Simulation summary

pristine Ir(111), surface Ir atom (bonded to H and 9 Ir, and to Si of the adsorbate; 0.1 Å above the adsorbate-free surface's top heavy atom; one of 3 alike) beside reacted SiH3(NiPr2) (split into C6H14NSi (on Ir) and 3 × H (on Ir)), adsorbate coverage of 0.98 per nm²; r2SCAN ΔSCF on r2SCAN+rVV10 geometries (remark: its lab check passed, but had no case like this; other products may be lower); Ir 4f7/2 core-level binding energy (CLBE, Fermi-level reference, aligned to one measured peak) 60.50 eV; Ir 4f7/2 binding energy shift relative to the substrate peak -0.31 eV; Ir 4f7/2 BE shift from the substrate line (initial-state part only) -0.48 eV; core-hole screening contribution to the Ir 4f7/2 BE shift relative to the substrate signal 0.17 eV
hydrogen-passivated Si0.5Ge0.5(100)-2×1 surface (one H on each dimer atom), adsorbed product of the step Si-H* + MoO2Cl2 → Si-MoO2Cl* + HCl, adsorbate coverage of 0.82 per nm²; r2SCAN on r2SCAN+rVV10 geometries (remark: one random arrangement of the alloy; the product may have lower forms); adsorbate-induced vacuum level shift relative to the adsorbate-free surface 0.50 eV
cubic In2O3, iron at the indium position, charge 0, spin 5/2, on the In site with 6 O at a mean 2.19 Å, about C2 symmetry, nucleus: In with 6 O at 2.12 to 2.24 Å, 3.35 Å from the atom with the most spin, mean of 2 alike; PBEsol on HSE06 geometries; local spin population from Voronoi analysis 0.003 electrons
amorphous SiO2 with 4.1 OH/nm², MoOCl4 adsorbed on a full inhibitor layer of (dimethylamino)trimethylsilane (bound by SiMe3(NMe2) + H* → SiC3H9* + C2H7N; 2.8 per nm²), 1.45 nm² surface unit cell, gas-phase pressure of 10 Pa; transition-state theory on rev-vdW-DF2//r2SCAN+rVV10 (remark: not checked against measurements; one patch of a glass that a learned potential made; the slab has a lower form; with estimated vibrations); log10 of the equilibrium site occupancy (fraction of sites) by the intact molecule at 400 °C, neglecting reactions -10.2
the gas-phase reaction GeH3F → GeH3 + F; ωB97M-V//PBE0-D3(BJ); reaction enthalpy for bond cleavage at 298 K 518.7 kJ/mol; Gibbs free energy change of the reaction at 298 K and 1 bar 478 kJ/mol; Gibbs free energy change of the reaction at 500 K and 1 bar 450 kJ/mol; Gibbs free energy change of the reaction at 700 K and 1 bar 422 kJ/mol
OsSi (Pm-3m); RPBE + Boltzmann transport (remark: the same calculation in r2SCAN missed its lab check); phonon-limited electrical resistivity at 295 K 4.90 μΩ cm; phonon-limited electrical resistivity at 373 K 6.28 μΩ cm; phonon-limited electrical resistivity at 673 K 11.5 μΩ cm
sinoite (N2OSi2), carbon at the nitrogen position, most stable geometry for each charge state; HSE06 (remark: not checked against measurements); (0/−1) defect level above the top of the valence band 2.66 eV; pressure coefficient of the (0/-1) transition level relative to the valence band maximum 11 meV/GPa; pressure coefficient of the (0/-1) transition level relative to the conduction band, as depth below the CBM 47 meV/GPa
slab model of the orthorhombic Pca21 ZrO2 (001) surface (free-standing, 2 cation layers), c-axis polarization, 27 Å² cell, 2 H2O added to each surface, 1 H⁺ relocated from the positively poled to the negatively poled surface; r2SCAN+rVV10 (remark: not checked against measurements); cation-plane spacing d(1–2), numbered inwards from the face at the positive end of the polarisation 2.531 Å
SiF3-NHSiH3 cluster model of silicon nitride at the second transition state of H3PO4-mediated Si–N bond hydrolysis in water, 3 further explicit waters, etchant at 1 mol/L, associative path; at this point: 2 H transfers; ωB97M-V/SMD//B3LYP-D4; Wiberg bond index of the Si–N bond to the leaving group 0.64; IAO partial charge of the central Si 1.98 e; charge of the departing N atom in the intrinsic atomic orbital basis -1.10 e
an adlayer of NH on Hf/N-terminated HfN(100), 1.03 nm² cell; rev-vdW-DF2 (remark: not checked against measurements; the program warned about an electronic state); integral formation energy per adsorbate at 1.0 nm⁻², NH3(g)/H2(g) references -0.12 eV
a-InGaZnO (In:Ga:Zn = 3:1:2), O atom (bonded to 3 In; 3.53 Å from the defect) at an O vacancy (charge 0; the missing O was bonded to 1 In, 1 Ga and 2 Zn; nearest metals Ga at 1.8 Å, Zn at 1.9 Å, Zn at 2.4 Å, In at 2.5 Å and In at 3.4 Å); HSE06 on r2SCAN geometries (remark: such values missed their lab check; a learned potential made the glass); C_Q (e²qQ/h) of ¹⁷O 4.96 MHz
gas-phase reaction ZrCl3(NMe2) → ZrHCl3 + MeN=CH2; PBE0-D3(BJ) (remark: not checked against measurements); ΔrH(298 K) 245.1 kJ/mol; entropy change of the reaction at 298 K and 1 bar 161 J/(mol K)
substrate-free HfO2 film 6 cation layers thick, cut parallel to the (-111) plane of the monoclinic P21/c crystal, unpassivated, 44 Å² cell containing 1 Ca_Hf and 1 oxygen vacancy, dopants in the first cation layer at the surface; r2SCAN+rVV10 (remark: not checked against measurements); average effective coordination number of Ca 4.9; mean Ca–ligand bond length 2.305 Å; average net Bader charge per Ca atom 1.61 e; smallest separation between calcium and a vacant oxygen site 2.06 Å; mean bond-vector change far from the dopant atoms 0.01 Å
Si(110) with adsorbed H covering the rest of the surface, band of the Si-H stretch of SiH3 bonded to Si (2 modes per cell) at the reacting site after the step Si2H6(g) → Si2H5* + H* (at two bonded surface atoms (bare Ge and bare Ge)), cell area 1.3 nm²; PBEsol (remark: not checked against measurements; the product may have lower forms); absolute IR intensity A per cell (E-field perpendicular to the surface) 60 km/mol
Si–H bond cleavage in the silicon cluster model SiH(SiH3)2-H by HF2⁻ in aqueous solution, 1 further explicit water, etchant at 1 mol/L, associative path; ωB97M-V/SMD//B3LYP-D4 (remark: this method missed its lab check; the change with temperature is unreliable; B3LYP-D4 and ωB97M-V disagree, so the saddle may be misplaced; with so few waters the separated reactants lie too high, so the etchant seems too reactive); Δ‡G at 80 °C (greatest increase from the reactants or any preceding local minimum) 90.9 kJ/mol; log10 of the pseudo-first-order Eyring rate constant per bond in s⁻¹ at 80 °C and 1 mol/L etchant -0.6
Nb (Im-3m, no. 229), free-standing (110) nanofilm (thickness 1.41 nm), 6 ML thick; PBEsol on rescaled r2SCAN geometries; density of states at the Fermi level 1.37 states/(eV atom)